Calculated properties

formula, space group, case, functional, remark, result
wurtzite BeO, P63mc, Ta on Be's site, r²SCAN with HSE06 band edges, "not converged with the cell's size; spin-orbit coupling matters here, and is left out; less sure for a partly filled d or f shell; a charge may not be stable; an unsure finite-size correction; the host's gap may be too narrow", transition level above valence band (-3/-4) 9.41 eV; transition level below conduction band (-3/-4) 0.15 eV
wurtzite AlN, P63mc, interstitial Ni, HSE, a lower state may be missing; less sure for a partly filled d or f shell; a charge may not be stable; the host's gap may be too narrow; this method missed its lab check, transition level above valence band (0/-2) 5.53 eV; transition level below conduction band (0/-2) 0.07 eV
ordered In0.125Al0.875N, #8, "Zr substitutional on Al (ZrAl), ordered alloy, Wyckoff position 4b, coordinated by 4 N at an average distance of 1.90 Å", r²SCAN with HSE06 band edges + a polaron self-interaction correction, less sure for a partly filled d or f shell; the host's gap may be too narrow; this method missed its lab check, transition level above valence band (+1/0) 3.89 eV; transition level below conduction band (+1/0) 0.64 eV
beta-Si3N4, #176, "Si-vacancy pair (SiN–VN), most favourable atomic arrangement for each defect charge", HSE, its two charges lie on unlike sites or axes; not checked against measurements, transition level above valence band (+1/0) 1.85 eV; pressure coefficient of the transition level's height above the valence band (+1/0) 8 meV/GPa; pressure coefficient of the transition level's depth below the conduction band (+1/0) 6 meV/GPa